Calculated properties

* the reaction Rh(cod)(Cp)* → Rh(Cp)* + cod* on Rh(111) precovered with 5.1 O per nm², 1.57 nm² cell, cod: 1,5-cyclooctadiene: harmonic transition-state theory on optB88-vdW//rev-vdW-DF2 (remark: the same calculation in rev-vdW-DF2 missed its lab check on clean surfaces' barriers; any barrier to entering the layer is left out; DFT didn't follow the whole path; may be too fast, as any rise to the separated fragments isn't counted) decadic logarithm of the reactive sticking coefficient at 300 °C in the absence of blocking by the layer -4.8
* antipolar orthorhombic Pbca Hf₀.₅Zr₀.₅O₂ with cation fractions of 6.25% scandium and 6.25% tantalum, no applied stress, one SQS realization with cell contents Hf₁₄Zr₁₄Sc₂Ta₂O₆₄: GGA-PBEsol (remark: not checked against measurements) shortest pseudocubic lattice parameter 4.992 angstrom, intermediate edge length of the pseudocubic cell 5.048 angstrom, longest edge of the pseudocubic cell 5.220 angstrom